the intermetallic TaRuCu2(100) surface [I4/mmm, #139] (3.6-Å-thick slab) was studied in PBEsol, where its E_surf equals 2.41 J m-2.
the intermetallic CaMg5Y4(101) surface [P4/mmm, #123] (11.1-Å-thick slab) was studied in r2SCAN+D3(BJ), where its E_surf equals 1.15 J m-2.
The (100) surface of Au3AgSn2 [Cmcm] (12.0 Å film) was studied in HSE06 (remark: doubtful: it includes the strain energy of another functional's geometry), where its E_surf equals 0.47 J m-2.
Within HSE06, the intermetallic Co5Pt4(100) surface [I4/mmm, #139] (7.8-Å-thick slab) (remark: doubtful: it includes the strain energy of another functional's geometry) is found to have an E_surf of 1.70 J m-2.
the intermetallic Y5RhAu4(110) surface [P4/mmm, #123] (7.5-Å-thick slab) was studied in PBEsol, where its E_surf equals 1.13 J m-2.
Within HSE06, the intermetallic Mn3Pt2Ni5(110) surface [Pmmm, #47] (8.4-Å-thick slab) (remark: doubtful: it includes the strain energy of another functional's geometry) is found to have an E_surf of 1.60 J m-2.
Within HSE06, the Rb2VCl3F(100) surface [Immm, #71] (10.5-Å-thick slab) (remark: not the ground state) is found to have an E_surf of 0.29 J m-2.
Within rVV10, the (0001) surface of iron silicide (Fe3Si) [P6_3/mmc, #194] (4.1-Å-thick slab) is found to have an E_surf of 2.03 J m-2.
The (110) surface of Mg3HfAu4 [P4/mmm] (6.9 Å film) was studied in r2SCAN+SOC (remark: doubtful: it includes the strain energy of another functional's geometry), where its E_surf equals 1.10 J m-2.
the intermetallic MoFe2Al(110) surface [Fm-3m, #225] (10.2-Å-thick slab) was studied in EAM (force field) (remark: not the ground state), where its E_surf equals 1.61 J m-2.
Within PBEsol, the intermetallic UAuSn(11-20) surface [P6_3/mmc, #194] (5.0-Å-thick slab) is found to have an E_surf of 1.05 J m-2.
Within vdW-DF2, the (101) surface of BaCo2N2 [I4/mcm] (7.5 Å film) (remark: doubtful: it includes the strain energy of another functional's geometry) is found to have an E_surf of 0.84 J m-2.